Formula & Space group & System & Method & Remark & Work function [eV] \\
\hline
NbPd$_{2}$ (110) surface & I4/mmm, #139 & film thickness 7.1 Å & r2SCAN+rVV10 & - & 4.71 \\
Mg$_{2}$InN & - & (11$\bar{2}$0) slab, with a thickness of about 8 Å, orientation given in the ordered crystal's own axes & hybrid DFT (HSE06) & - & 3.81 \\
Pt$_{4}$Cu$_{5}$ (001) surface & I4/mmm, #139 & film thickness 7.6 Å & hybrid DFT (HSE06) & - & 5.17 \\
FeAl$_{6}$Si$_{2}$ (10$\bar{1}$0) surface & P$\bar{6}$2m, #189 & film thickness 5.8 Å & DFT (r2SCAN) & - & 4.15 \\
VIrGa (10$\bar{1}$0) surface & P$\bar{6}$2m, #189 & film thickness 6.2 Å & HISS & doubtful: the cells may be in different spin or electronic states, so their differences needn't come from the stated change & 4.31 \\
Ti4PtZn & - & (101) film, about 9 Å thick, with Hf for the outermost Ti & hybrid DFT (HSE06) & - & 3.07 \\
CuGaAl & P4/nmm & (100) surface, 16.3 Å film & optB88-vdW & - & 4.77 \\
Nb2CSe2 & - & P substituting for C in a sheet, 1 in 9 & DFT (LDA) & - & 5.25 \\
Pd$_{5}$Ag$_{7}$ (100) surface & C2/m, #12 & film thickness 6.4 Å & DFT (PBEsol) & - & 4.96 \\
SrRu$_{2}$O$_{6}$ (11$\bar{2}$0) surface & P$\bar{3}$1m, #162 & film thickness 10.5 Å & TM & - & 4.97 \\
Fe$_{6}$PtPdNi$_{2}$ (110) surface & P4mm, #99 & film thickness 3.7 Å & AM05 & - & 4.39 \\
La$_{6}$P$_{5}$S (010) surface & C2/m, #12 & film thickness 12.6 Å & DFT (PBEsol) & - & 3.07 \\
CoPdNi$_{2}$ (110) surface & P4/mmm, #123 & film thickness 7.3 Å & DFT (PBEsol) & - & 4.99 \\
Mn$_{2}$AlSi (100) surface & I4/mmm, #139 & film thickness 5.6 Å & hybrid DFT (HSE06) & - & 4.21 \\
YNiAu (001) surface & P2$_{1}$/c, #14 & film thickness 6.8 Å & r2SCAN+rVV10 & - & 3.86 \\
Pt$_{2}$Cu$_{13}$ (001) surface & P$\bar{1}$, #2 & film thickness 10.9 Å & r2SCAN+SOC & - & 4.67 \\
Sc$_{3}$Zn$_{2}$Ga (110) surface & P4/mmm, #123 & film thickness 7.0 Å & vdW-DF3-opt1 & - & 4.10 \\
TiAl (010) surface & Pmma, #51 & film thickness 9.7 Å & r2SCAN+D3(BJ)-ATM & - & 4.05 \\
BaIrIn2 & R3m & (11-20) surface, 7.0 Å film & DFT (LDA) & - & 2.37 \\
Mg$_{2}$YPd (001) surface & Cmcm, #63 & film thickness 16.5 Å & DFT (r2SCAN) & - & 3.28 \\
V$_{3}$C (010) surface & Pnma, #62 & film thickness 16.4 Å & HISS & - & 3.90 \\
RuAl$_{2}$ (101) surface & I4/mmm, #139 & film thickness 5.9 Å & DFT (r2SCAN) & - & 4.42 \\
Ta4W3Mo4 & C2/m & (110) surface, 13.3 Å film & hybrid DFT (HSE06) & - & 4.57 \\
CaCu$_{2}$Al (11$\bar{2}$0) surface & R$\bar{3}$m, #166 & film thickness 12.6 Å & SOGGA & - & 3.96 \\